Computed values

| Compound | Symmetry | System | Theory | Smallest direct quasiparticle gap from G0W0 on top of HSE06 [eV] | Minimum direct gap minus fundamental gap (G0W0 on HSE06) [eV] |
|---|---|---|---|---|---|
| ordered Hg0.45Cd0.55Te0.2S0.8 | P-4 | start: HSE06 | G₀W₀@HSE06 | 1.27 | 0.00 |